Computed values

r²SCAN+rVV10, against HSE06's band edges run on orthorhombic HgIn₄Se₃ (space group Pmn2₁, orthorhombic), Hᵢ center finished: formation energy of interstitial H⁺ at the valence-band top = 1.21 eV
r²SCAN run on orthorhombic Nb₃Rh₁₁Cu₄ (space group Cmmm, orthorhombic), (191) surface plane finished: surface energy = 2.24 J/m²
r²SCAN+rVV10 run on monoclinic PdPt₁₇S₃₆ (space group P2/m, monoclinic) finished: net moment = 0.00 μB per atom
r²SCAN+rVV10 run on trigonal zinc selenide (space group P3, trigonal) finished: bulk modulus = 59 GPa [experiment: ZnSe (zincblende, F-43m): bulk modulus = 62.4 GPa]